DFT results

Calculations on a freestanding (100) thin film (t = 0.63 nm) of molybdenum (Mo) (No. 229) (4 atomic layers, with 10.1 N atoms/nm² adsorbed in an ordered layer on the top face) with PBEsol on rescaled r2SCAN geometries (remark: not checked against measurements) yield an adsorption energy per N atom (against ½ N2, negative if bound, without zero-point energy) of -2.11 eV.

Calculations on Y substituting for Al in α-aluminum(III) oxide (in its lowest form at each charge) with DD-r2SCAN (remark: the supercell may bias an open shell's anisotropy; not checked against measurements) yield a lowest principal value of the elastic dipole (positive if it expands the crystal) (charge +1, Fermi level at the valence band top) of 22.7 eV, a middle principal value of the elastic dipole (positive if it expands the crystal) (charge +1, Fermi level at the valence band top) of 23.4 eV and a highest principal value of the elastic dipole (positive if it expands the crystal) (charge +1, Fermi level at the valence band top) of 28.5 eV.

With transition-state theory on ωB97M-V//r2SCAN+rVV10, we obtain for dimethylbis(methylcyclopentadienyl)hafnium adsorbed on a full inhibitor layer of bis(dimethylamino)dimethylsilane (bound by SiMe2(NMe2)2 + H* → SiC4H12N* + C2H7N; 1.7 per nm²) on amorphous HfO2 with 6.7 OH/nm² (1.19 nm² cell) (remark: not checked against measurements; crowded by its periodic images; one patch of a glass that a learned potential made; with estimated vibrations) a Arrhenius activation energy of molecular desorption (250 °C) of 0.70 eV, a log10 of the rate constant of molecular desorption in s⁻¹ (150 °C) of 10.0, a log10 of the rate constant of molecular desorption in s⁻¹ (250 °C) of 11.6 and a log10 of the rate constant of molecular desorption in s⁻¹ (350 °C) of 12.7.

Calculations on iridium (Ir) (No. 225) (under a constant hydrostatic pressure of 4 GPa, in tension along [100], other stresses relaxed, stress and strain counted from the hydrostatic state) with r²SCAN (remark: past the first instability in r2SCAN) yield a volume change (at 12.5% tensile strain) of 6.2 %, a volume change (at 15% tensile strain) of 7.4 %, a volume change (at 17.5% tensile strain) of 8.6 %, a volume change (at 20% tensile strain) of 9.8 %, a volume change (at 22.5% tensile strain) of 11.0 % and a volume change (at 25% tensile strain) of 12.3 %.

Calculations on the gas-phase dissociative ionization e⁻ + InHBr2 → InHBr⁺ + Br + 2 e⁻ with CCSD(T)//ωB97X-D3(BJ) (remark: not checked against measurements) yield a thermochemical threshold energy at 0 K of 10.65 eV.

With PBEsol + Landauer transport, we obtain for the (113) twin boundary in C54 TiSi2 decorated with C interstitials (2.79 solute atoms per nm², with a the shortest axis and c the longest) (remark: the same calculation in r2SCAN missed its lab check on pure metals' clean boundaries; may not be converged) a specific resistance added to the clean boundary's of 0.26 fΩ m², a specific resistance of 1.92 fΩ m², a mean electron reflection probability of 53.5 % and a Landauer conductance per area of 0.2790 ×10¹⁵ S/m².

With transition-state theory on optB88-vdW//r2SCAN+rVV10, we obtain for MoF6 adsorbed on a full inhibitor layer of acetic acid (bound by AcOH + NH2* → C2H3O2* + NH3; 4.3 per nm²) on amorphous Si3N4 with 4.3×10¹⁴ cm⁻² NH2 and 4.3×10¹⁴ cm⁻² NH (1.16 nm² cell) (remark: not checked against measurements; one patch of a glass that a learned potential made; the slab has a lower form; with estimated vibrations) a Arrhenius activation energy of molecular desorption (400 °C) of 0.55 eV, a log10 of the rate constant of molecular desorption in s⁻¹ (250 °C) of 10.0, a log10 of the rate constant of molecular desorption in s⁻¹ (400 °C) of 11.2 and a log10 of the rate constant of molecular desorption in s⁻¹ (550 °C) of 11.9.

Calculations on the gas-phase dissociation As(vinyl)2 → As(vinyl) + C2H3 with CCSD(T)//ωB97X-D3(BJ) (remark: not checked against measurements) yield a bond dissociation energy at 0 K of 3.02 eV.